First-principles data

[DFT-PBEsol] Ag2CeN2 (P-3m1), (0001)-plane biaxial strain: -1.2%: theoretical band gap = 0.0 eV
[DFT-r2SCAN] BaCuSO6 (P312) (remark: doubtful): formation energy = -1.4 eV per atom
[MACE-MPA-0 (machine-learned potential)] PtNi2CuTi4 (P4mm): shear modulus (Hill average) = 37.55 GPa, Young's modulus (Hill average) = 103.4 GPa, elastic constant C11 = 156.3 GPa, elastic constant C12 = 112.6 GPa, elastic constant C13 = 142.1 GPa, elastic constant C33 = 204.3 GPa
[PBEsol+DMFT] RuCoNi2Si8 (R-3m): theoretical band gap = 0.0 eV
[mBEEF] MoSn2S2Se4 (P3m1), under 3 GPa pressure: density of states within about 0.2 eV of the Fermi level = 0.159 states/eV per atom
[DFT-HSE06] dimanganese nitride (Mn2N) (P6_3/mmc) (remark: without LO-TO splitting): highest zone-center phonon frequency = 637 cm⁻¹
[DFT (LDA)] SrBi2S4 (R3m) (remark: doubtful: it includes the strain energy of another functional's geometry): formation energy = -0.9 eV per atom
[DFT-r2SCAN] CsLiZrF6 (P312), (0001)-plane biaxial strain: -1.5%: theoretical band gap = 7.6 eV